Simulation summary

r²SCAN gives RbCoS2 in R-3m a net magnetic moment μ of 0.0 Bohr magnetons per atom.